First-principles data

When Ti4BBi2 [I4/m] is calculated with DFT (r2SCAN), the d ln μ/d ln V of the magnetic moment μ is 2.58 and the modulus of hydrostatic compression is 84.7 GPa. When La5AgPb3 [P63/mcm] is calculated with DFT (r2SCAN), the d ln μ/d ln V of the magnetic moment μ is 0.13 and the modulus of hydrostatic compression is 49.2 GPa. We ran DFT (r2SCAN) on Eu3Rh8B6 [Fmmm] and found that its d ln μ/d ln V of the magnetic moment μ is 0.05 and its modulus of hydrostatic compression is 183 GPa. We ran DFT (r2SCAN) on EuGa2Al2 [I4/mmm] and found that its d ln μ/d ln V of the magnetic moment μ is -0.04 and its modulus of hydrostatic compression is 66.1 GPa. We ran DFT (r2SCAN) on YZnAl [Pnma] and found that its d ln μ/d ln V of the magnetic moment μ is -1.62 and its modulus of hydrostatic compression is 75.3 GPa. When Ta5VMo4 [P4/mmm] is calculated with DFT (r2SCAN), the d ln μ/d ln V of the magnetic moment μ is 4.87 and the modulus of hydrostatic compression is 209 GPa. When Ti7In3 [C2/m] is calculated with DFT (r2SCAN), the d ln μ/d ln V of the magnetic moment μ is 1.67 and the modulus of hydrostatic compression is 102 GPa. We ran DFT (r2SCAN) on BaAg3F12 [R-3c] and found that its d ln μ/d ln V of the magnetic moment μ is 0.06 and its modulus of hydrostatic compression is 21.8 GPa. We ran r²SCAN+rVV10 on FeTa2S6 [C2/m] and found that its d ln μ/d ln V of the magnetic moment μ is 0.16 and its modulus of hydrostatic compression is 33.3 GPa. When YScMn2Ge2C [Cm] is calculated with DFT (r2SCAN), the d ln μ/d ln V of the magnetic moment μ is 1.28 and the modulus of hydrostatic compression is 97.9 GPa. We ran DFT (r2SCAN) on YTi2Ga2 [I4/mmm] and found that its d ln μ/d ln V of the magnetic moment μ is 1.16 and its modulus of hydrostatic compression is 91.0 GPa. We ran DFT (r2SCAN) on Th2Mn12P7 [P-6] and found that its d ln μ/d ln V of the magnetic moment μ is 1.28 and its modulus of hydrostatic compression is 95.1 GPa. We ran DFT (r2SCAN) on Y3Mg2Ag [P4/mmm] and found that its d ln μ/d ln V of the magnetic moment μ is 3.27 and its modulus of hydrostatic compression is 50.1 GPa. We ran DFT (r2SCAN) on L12 Pd3Au [Pm-3m] and found that its d ln μ/d ln V of the magnetic moment μ is 4.00 and its modulus of hydrostatic compression is 174 GPa. When La2MnNiSi4 [Amm2] is calculated with DFT (r2SCAN), the d ln μ/d ln V of the magnetic moment μ is 0.62 and the modulus of hydrostatic compression is 99.7 GPa. We ran DFT (r2SCAN) on MnRu5 [P-62m] and found that its d ln μ/d ln V of the magnetic moment μ is 2.25 and its modulus of hydrostatic compression is 272 GPa. When La4RuGe [C2/c] is calculated with DFT (r2SCAN), the d ln μ/d ln V of the magnetic moment μ is 4.77 and the modulus of hydrostatic compression is 33.7 GPa. We ran DFT (r2SCAN) on DyFe2B2 [I4/mmm] (remark: 4f moments left out) and found that its d ln μ/d ln V of the magnetic moment μ is 0.07 and its modulus of hydrostatic compression is 133 GPa. When Fe5RuAl6 [P2/m] is calculated with DFT (r2SCAN), the d ln μ/d ln V of the magnetic moment μ is 2.26 and the modulus of hydrostatic compression is 142 GPa. We ran DFT (r2SCAN) on Y2Zn2InAl [Cm] and found that its d ln μ/d ln V of the magnetic moment μ is -3.77 and its modulus of hydrostatic compression is 70.1 GPa. We ran r²SCAN+rVV10 on BiPd2F8 [C2/m] and found that its d ln μ/d ln V of the magnetic moment μ is 0.67 and its modulus of hydrostatic compression is 36.5 GPa. When Mn3Ir [P4/mmm] is calculated with DFT (r2SCAN), the d ln μ/d ln V of the magnetic moment μ is 0.74 and the modulus of hydrostatic compression is 142 GPa. When Fe6NiGe [C2/m] is calculated with DFT (r2SCAN), the d ln μ/d ln V of the magnetic moment μ is 0.69 and the modulus of hydrostatic compression is 159 GPa. We ran DFT (r2SCAN) on Cu3RhF8 [C222] and found that its d ln μ/d ln V of the magnetic moment μ is 0.02 and its modulus of hydrostatic compression is 52.9 GPa. When Y5Pd2Zn [I4/mcm] is calculated with DFT (r2SCAN), the d ln μ/d ln V of the magnetic moment μ is 0.52 and the modulus of hydrostatic compression is 61.4 GPa. When MgVPt6 [P4/mmm] is calculated with DFT (r2SCAN), the d ln μ/d ln V of the magnetic moment μ is 2.60 and the modulus of hydrostatic compression is 230 GPa. We ran DFT (r2SCAN) on V4InAlN2 [P-6m2] and found that its d ln μ/d ln V of the magnetic moment μ is 3.27 and its modulus of hydrostatic compression is 160 GPa. We ran DFT (r2SCAN) on Ag2CuF5 [Pbam] and found that its d ln μ/d ln V of the magnetic moment μ is 0.03 and its modulus of hydrostatic compression is 71.0 GPa. When NiRhIrPt [P4mm] is calculated with DFT (r2SCAN), the d ln μ/d ln V of the magnetic moment μ is 7.79 and the modulus of hydrostatic compression is 266 GPa. When Y2C [Cmcm] is calculated with DFT (r2SCAN), the d ln μ/d ln V of the magnetic moment μ is -0.17 and the modulus of hydrostatic compression is 56.1 GPa. When MnCoRhSb [F-43m] is calculated with DFT (r2SCAN), the d ln μ/d ln V of the magnetic moment μ is 0.16 and the modulus of hydrostatic compression is 172 GPa. When V2FeCoP2 [Pmc21] is calculated with DFT (r2SCAN), the d ln μ/d ln V of the magnetic moment μ is 11.1 and the modulus of hydrostatic compression is 210 GPa.